{"compound": "Cu1 O3 Si1(0 0 1) surface", "space_group": "No. 2", "method": "r²SCAN+U+rVV10", "ionization potential [eV]": 7.51}
{"compound": "Cu1 In1 Mg1 Te3(1 1 -2) surface", "space_group": "No. 8", "method": "r²SCAN+rVV10", "surface energy [J/m²]": 0.52}
{"compound": "H2 Li2 Pd1", "space_group": "No. 139", "method": "DFT (r2SCAN)", "net magnetic moment [μB per atom]": 0.00}
{"compound": "Ge1 N2 Zn1", "space_group": "No. 189", "method": "DFT (r2SCAN)", "bulk modulus [GPa]": 154}
{"compound": "Rh2 Sn1 Te1(1 0 0) surface", "space_group": "No. 4", "method": "DFT (r2SCAN)", "adsorption energy of whole H2 in r2SCAN [eV]": -0.28}
{"compound": "B1 Be1 S7 Y3", "space_group": "No. 173", "method": "DFT (r2SCAN)", "electronic permittivity by r2SCAN": 6.14}
{"compound": "Au2 Pt1(0001) surface", "space_group": "No. 164", "system": "sites: 1", "method": "RPA, on RPBE's structures", "adsorption energy of H in the RPA [eV]": 0.16, "adsorption energy of OOH in the RPA [eV]": 4.51, "adsorption energy of H less that of OOH in the RPA [eV]": -4.35}
{"compound": "B1 Cu10 N1 Ni5", "space_group": "No. 156", "method": "DFT (r2SCAN)", "calculated band gap [eV]": 0.00}
{"compound": "Mg7 Sc14 Se4 Te28 Zr2", "space_group": "No. 8", "system": "non-spin-polarized", "method": "r²SCAN+rVV10", "formation energy [eV per atom]": -1.33}
{"compound": "ZnMoO4", "space_group": "C2/m", "method": "hybrid DFT (HSE06)", "calculated band gap [eV]": 4.93, "measured": "ZnMoO4 (wolframite, P2/c): band gap = 3.22 eV"}
{"compound": "Ga1 In15 S16(1 0 -1) surface", "space_group": "No. 6", "method": "r²SCAN+rVV10", "surface energy [J/m²]": 0.73}
{"compound": "O8 Tl1 V3", "space_group": "No. 13", "method": "r²SCAN+rVV10", "shear modulus [GPa]": 19, "Young's modulus [GPa]": 48}
{"compound": "Mn2 O6 Sb1 Sc1", "space_group": "No. 1", "system": "start: r²SCAN", "method": "DFT (r²SCAN)", "band gap of the r2SCAN run from which G0W0 starts [eV]": 1.76}
{"compound": "Ni1 V1", "space_group": "No. 123", "method": "the RPA on formation and cohesion (on r²SCAN's orbitals)", "formation energy by the RPA [eV per atom]": -0.14}
{"compound": "As1 F10 Na1 Sr2", "space_group": "No. 63", "method": "DFT (r2SCAN)", "calculated band gap [eV]": 2.52}
{"compound": "Ge1 Pt8(2-1-11) surface", "space_group": "No. 162", "method": "DFT (r2SCAN)", "surface energy [J/m²]": 1.44}
{"compound": "Ba5 F2 O11 Sc2 Sn2", "space_group": "No. 139", "method": "DFT (r2SCAN)", "bulk modulus [GPa]": 119}
{"compound": "Ba1 Cl6 Mg2", "space_group": "No. 162", "method": "DFT (r2SCAN)", "density [g/cm³]": 2.69, "energy above competing phases [meV/atom]": 24, "cohesive energy [eV/atom]": 3.87}
{"compound": "Ac1 Pd2", "space_group": "No. 63", "method": "DFT (r2SCAN)", "density [g/cm³]": 10.69, "energy above competing phases [meV/atom]": 29, "cohesive energy [eV/atom]": 4.72, "states at Fermi level [per eV per atom]": 0.45}
{"compound": "Ir3 O14 Tl5", "space_group": "No. 166", "method": "DFT (r2SCAN)", "formation energy [eV per atom]": -0.87}
{"compound": "Mg3 O14 Zn11", "space_group": "No. 8", "method": "r²SCAN+rVV10", "bulk modulus [GPa]": 148}
{"compound": "Ru1 Zr35", "space_group": "No. 187", "system": "dilute Ru solute", "method": "DFT (r2SCAN)", "heat of solution of the dopant [eV]": 0.18, "heat of solution of the dopant at saturation [eV]": 1.62, "change of volume by one atom of the dopant [Å³]": -10.3, "binding energy of the dopant with a vacancy [eV]": 0.26}
{"compound": "Al2 Cs1 Li1 Zn12", "space_group": "No. 8", "method": "r²SCAN+rVV10", "formation energy [eV per atom]": -0.01}
{"compound": "HfTiW4", "space_group": "F-43m", "method": "DFT (r2SCAN)", "calculated band gap [eV]": 0.00}
{"compound": "Ba3 O10 Ru1 Sn2 Sr1", "space_group": "No. 36", "method": "DFT (r2SCAN)", "density [g/cm³]": 6.27, "energy above competing phases [meV/atom]": 70, "cohesive energy [eV/atom]": 5.23}
{"compound": "Ru5 Si1", "space_group": "No. 189", "system": "compare: mixture", "method": "RPBE", "volume in RPBE [Å³ per atom]": 13.79, "formation energy in RPBE [eV per atom]": -0.028}
{"compound": "Sc6TeO12", "space_group": "R-3", "system": "Mg on Sc's site", "method": "r²SCAN, against HSE06's band edges", "defect's acceptor level, above the valence-band top [eV]": 1.18, "defect's deepest level, from the nearer band edge [eV]": 1.18}
{"compound": "LiV3N4", "space_group": "P63/mmc", "method": "DFT (r2SCAN)", "density [g/cm³]": 5.21, "energy above competing phases [meV/atom]": 100, "cohesive energy [eV/atom]": 5.44, "states at Fermi level [per eV per atom]": 0.34}
{"compound": "Cu2 S2 Se1 Si1", "space_group": "No. 36", "system": "point defect H(i)", "method": "r²SCAN, against HSE06's band edges", "defect's donor level, below the conduction-band bottom [eV]": 1.39, "defect's acceptor level, above the valence-band top [eV]": 0.83, "defect's deepest level, from the nearer band edge [eV]": 0.83, "formation energy of interstitial H⁺ at the valence-band top [eV]": 0.95}
{"compound": "Au2 Hg2 In1 Pd9 Sb2(0 1 0) surface", "space_group": "No. 65", "method": "DFT (r2SCAN)", "work function [eV]": 4.64}
{"compound": "Ge1 Na1 O5 Rb1 Ti1", "space_group": "No. 39", "method": "DFT (r2SCAN)", "density [g/cm³]": 3.86, "energy above competing phases [meV/atom]": 104, "cohesive energy [eV/atom]": 5.05}
{"compound": "In2 La3 Rb1 Te3", "space_group": "No. 156", "method": "r²SCAN+rVV10", "formation energy [eV per atom]": -1.41}